Simulation summary

Calculations on a neutral interstitial O atom in CaF6InV (space group P312) (27-atom host supercell) with PBEsol yield a net magnetic moment of the simulation cell (spin only) of 4 Bohr magnetons and a largest on-site spin moment of 1.276 Bohr magnetons.